Computed values

Na2AuAs (Cmcm) | HSE06 | calculated minimum direct energy gap 0.81 eV | calculated E_g^SOC 0.70 eV | density 5.78 g/cm³ | energy above the lowest-energy combination of other phases -71 meV per atom